1. decomposition of surface-bound BH3 to surface-bound BH2 and H on Mo(110) with 5.3 coadsorbed Cl atoms per nm², slab area 1.12 × 10⁻¹⁴ cm² per cell: RPBE//rev-vdW-DF2 intrinsic activation energy of the surface step, from the adsorbed reactant 0.19 eV, ΔEa,app (covered − clean), with gas-phase reference states 0.55 eV
2. the reaction C2* → 2 C* on Ni(111): optB88-vdW//rev-vdW-DF2 (remark: the same calculation in rev-vdW-DF2 missed its lab check) intrinsic activation energy of the surface step, from the adsorbed reactant 1.49 eV
3. the reaction Al(CH2CHCH2)(N(CH3)2)* → Al(N(CH3)2)* + CH2CHCH2* on Al/Ni-terminated NiAl(110): r²SCAN+rVV10//rev-vdW-DF2 (remark: the same calculation in rev-vdW-DF2 missed its lab check) intrinsic activation energy of the surface step, from the adsorbed reactant 0.82 eV
4. C2H5(ads) → CH3CH(ads) + H(ads) on Si-terminated RhSi(011) (MnP type, axes b < a < c): rev-vdW-DF2 (remark: this method missed its lab check) intrinsic activation energy of the surface step, from the adsorbed reactant 1.17 eV
5. C atom detachment from a C6* chain to give CCCCC* + C* on Ru(10-15), chain-C6: a chain of bare carbon atoms: RPBE//rev-vdW-DF2 intrinsic activation energy of the surface step, from the adsorbed reactant 1.18 eV
6. the reaction CH3CH* → CH3* + CH* on Al/Rh-terminated RhAl(110): rev-vdW-DF2 (remark: this method missed its lab check) intrinsic activation energy of the surface step, from the adsorbed reactant 1.35 eV
7. the reaction NH2NH* → NH2* + NH* on Mo/N-terminated β-Mo2N(001): r²SCAN+rVV10//rev-vdW-DF2 (remark: the same calculation in rev-vdW-DF2 missed its lab check) intrinsic activation energy of the surface step, from the adsorbed reactant 0.67 eV
8. reaction Al(EtCp)Cl2* → AlCl2* + (EtCp)* on Al/Co-terminated CoAl(110): RPBE//rev-vdW-DF2 (remark: the program warned about an electronic state) intrinsic activation energy of the surface step, from the adsorbed reactant 0.30 eV, transition-state level on the energy profile, with the gas-phase reactant as zero -0.81 eV
9. cleavage of adsorbed SiCl3 into adsorbed SiCl2 and one Cl adatom on the Si-terminated (021) face of TiSi2 in the C49 structure (lattice constants ordered a < c < b): r²SCAN+rVV10//rev-vdW-DF2 (remark: the same calculation in rev-vdW-DF2 missed its lab check) intrinsic activation energy of the surface step, from the adsorbed reactant 0.55 eV
10. SiHF* → SiF* + H* on Si/Ti-terminated Ti5Si3(0001): RPBE//rev-vdW-DF2 (remark: the program warned about an electronic state; the barrier may be too low, as DFT didn't follow the whole path) intrinsic activation energy of the surface step, from the adsorbed reactant 0.81 eV
11. the reaction CH3CH2CH2* → CH3CHCH2* + H* on Si-terminated IrSi(011) (axes b < a < c): optB88-vdW//rev-vdW-DF2 (remark: the same calculation in rev-vdW-DF2 missed its lab check) intrinsic activation energy of the surface step, from the adsorbed reactant 1.11 eV
12. elementary step CH3N(CH3)CH2CHNCH3* + * → CH3N(CH3)CH2CNCH3* + H* on CoSi2(111) with Si termination: optB88-vdW//rev-vdW-DF2 (remark: the same calculation in rev-vdW-DF2 missed its lab check) intrinsic activation energy of the surface step, from the adsorbed reactant 0.46 eV, transition-state level on the energy profile, with the gas-phase reactant as zero -1.58 eV